DFT results

formula & case & functional & remark & shortest bond from adsorbate O to surface Mo [Å] \\
\hline
O adatom on Mo(321) precovered with 7.8 O atoms per nm² & 1.67 nm² cell & rev-vdW-DF2 & the layer rearranges into a higher form than its reference, and a lower one may exist & 1.97 \\